orthorhombic K4 Na2 O6 (Pbca, no. 61) was studied in HSE06+D3, where its calculated band gap equals 4.44 eV.

Within DFT (r2SCAN), rhombohedral Ca5 F12 Gd1 (R32, no. 155) is found to have an E_form of -4.00 eV/atom.

Within DFT (r2SCAN), PaPd6Pb (P4/mmm) is found to have an E_form of -0.57 eV/atom.

Within MS2, rhombohedral As1 Hf4 Ir2 Pd2 Sb1 Sn2 (R3m, no. 160) is found to have a D_calc of 12.04 g/cm3.

Within r²SCAN+rVV10, CsCuHfSe3 (Cmcm) is found to have a K0 of 41 GPa.

Within r²SCAN+U, rhombohedral Bi1 F4 Rb1 (R-3m, no. 166) is found to have a magnetization M of 0.00 μ_B/atom.

A (1 0 0) slab of orthorhombic Gd2 O10 Rb5 Sc3 (Cmcm, no. 63) was studied in r²SCAN+rVV10, where its surface formation energy equals 1.00 J m-2.

Within the study of adsorption in HSE06+D4 (starting from r²SCAN's structures), a (0001) slab of trigonal Br8 C4 Hf8 Pd1 (P3m1, no. 156) is found to have an adsorption energy of hydrogen from HSE06 with the D4 dispersion correction of 0.65 eV.

Within r²SCAN+rVV10, monoclinic O20 Sr5 Ta6 (Cm, no. 8) is found to have an E_form of -3.35 eV/atom.

trigonal La8 Li2 O26 Si6 (P-3, no. 147) was studied in DFT (r2SCAN), where its hole self-trapping energy equals 1.36 eV and its depth of the hole polaron level equals 2.81 eV.

Within r²SCAN+U, Ni16USi7O32 (P-43m) is found to have a D_calc of 5.76 g/cm3 and an energy relative to competing phases of 38 meV/atom.

cubic As1 Fe1 Mn1 (F-43m, no. 216) was studied in DFT (r2SCAN), where its largest atomic magnetic moment equals 3.52 μ_B, its volume magnetization μ0M equals 0.52 T and its magnitude of the spin polarization at the Fermi level equals 99 %. In the lab, As1 Fe1 Mn1 (P4/nmm) shows an ordered moment of 3.6 μB (for Mn, neutron diffraction).

Cu2SiSe3 (Cmc21) (gap: HSE06, wavelength: 589, thickness: 500) was studied in r²SCAN+rVV10 with independent particles and HSE06's gap, where absorption reaches 1 per μm (remark: by direct transitions alone, 0.09 eV above the indirect gap), where its photon energy at α = 1 × 10⁴ cm⁻¹ equals 1.84 eV.

Within hybrid DFT (HSE06), tetragonal Ag1 Cu1 S4 Si1 Zn1 (I-4, no. 82) is found to have a calculated band gap of 2.42 eV.

Within r²SCAN+rVV10, Na2NbI6 (R-3) is found to have an E_form of -0.94 eV/atom.

ScInO3 (R-3) was studied in HSE06+D3, where its calculated minimum direct band gap equals 5.29 eV and its D_calc equals 5.80 g/cm3.

Within DFT (r2SCAN), Rb2SnF4 (Pnma) is found to have a magnetization M of 0.00 μ_B/atom.

monoclinic cupric metaphosphate (CuP2O6) (C2/c, no. 15) was studied in r²SCAN+U+rVV10, where its K0 equals 66 GPa.

Within an optimally tuned hybrid (PBE-based), GaTe (R-3m) is found to have a tuned percentage of short-range HF exchange of 27.1 % and a Wannier function spread (tuning orbital) of 3.63 Å².

BaPd7ClF15 (R3) was studied in r²SCAN0, where its E_form equals -1.90 eV/atom.

A (10-12) slab of hexagonal Mg2 Ni3 Pt1 (P63/mmc, no. 194) was studied in DFT (r2SCAN), where its surface formation energy equals 1.83 J m-2.

tetragonal Cu9 Pd2 Sb2 Zn5 (P4mm, no. 99) was studied in DFT (r2SCAN), where its calculated band gap equals 0.00 eV.

orthorhombic Cs1 Ni20 Sn4 Te8 (Cmmm, no. 65) was studied in r²SCAN+rVV10, where its atomic volume equals 20.6 Å³/atom.

Within DFT (r2SCAN), GdSnI8O23F (P1) is found to have an E_form of -0.70 eV/atom.